Computed values

## tetragonal VAuAg₂S₄(100) surface (space group I4̄2m), 11.1-Å-thick slab
DFT-HSE06 results
electron affinity (EA): 5.28 eV